When ZrWGeSi₃ [Amm2, #38] is calculated with DFT-LDA, the density of electronic states g(E) within roughly 0.2 eV on either side of the Fermi level is 0.351 states/eV per atom.

We ran DFT (PBE) on chalcopyrite LiGaSe₂ and found that its elastic stiffness constant C13 is 30.65 GPa, its elastic stiffness constant C33 is 52.34 GPa, its elastic stiffness constant C44 is 26.81 GPa, its ν (Hill average) is 0.285, its v_L (polycrystal) is 3.850 km/s and its polycrystalline transverse sound velocity is 2.111 km/s.

We ran hybrid DFT (HSE06) on Mg₃MnO₄ [C2/m, #12] and found that its largest local spin magnetic moment μ_spin is 4.211 Bohr magnetons.

We ran rev-vdW-DF2 on GaSbBN₃ [P3m1, #156] (keeping the GaAlBN₃ lattice) and found that its calculated band gap E_g is 0.0 eV.

When Ti₃Sn [Pm3̄m, #221] is calculated with PET-MAD-S 1.6 (machine-learned potential), the shear modulus (VRH average) is 40.04 GPa, the Young's modulus (Voigt–Reuss–Hill average) is 106.4 GPa, the elastic stiffness constant C11 is 129.6 GPa, the elastic stiffness constant C12 is 90.95 GPa, the elastic stiffness constant C44 is 64.93 GPa and the ν (Hill average) is 0.329.

We ran HSE06@PBE on a two-dimensional (2D) nanosheet of GeSb₂Te₄ (+0.75% equibiaxial in-plane strain) (remark: doubtful) and found that its ionization potential is 4.7 eV.

We ran DFT (PBE) on Cr5Pd15C [P4/mmm] and found that its magnetic moment is 0.8 μB per atom.

We ran SevenNet-0 (machine-learned potential) on ZrSi₂O₆ [C222, #21] (+1.2% (001) biaxial strain) and found that its strain energy is 1.548 meV atom⁻¹ and its average in-plane stress (σ_xx + σ_yy)/2 (tensile > 0) is 1.198 GPa.

We ran DFT (r2SCAN) on PbCd₂SeTe₂ [Imm2, #44] (at 2 GPa) and found that its a-axis lattice constant is 4.475 Å, its lattice constant b is 4.684 Å, its c lattice constant is 20.07 Å, its calculated density is 6.048 g/cm3, its average nearest-neighbor distance ⟨d_NN⟩ is 2.768 Å and its d_min(Se–first shell) is 2.655 Å.

When VPt₂Se₄Te₂ [P3̄m1, #164] (at 6 GPa) is calculated with PBE+D3(BJ), the volume per atom is 20 Å^3/atom.

We ran DFT (PBEsol) on TaNbCN [R-3m] (R-3m order with 12% unlike pairs) and found that its density of electronic states g(E) within roughly 0.4 eV on either side of the Fermi level is 0.311 states/eV per atom and its energy relative to the R3̄m ordering with 25% unlike pairs is 1.635 meV atom⁻¹.

When Ba₃Ti₂SnO₉ [Cmmm, #65] is calculated with r²SCAN+D3(BJ)-ATM (remark: doubtful), the hole effective mass (harmonic mean over directions) is 1.236 m0.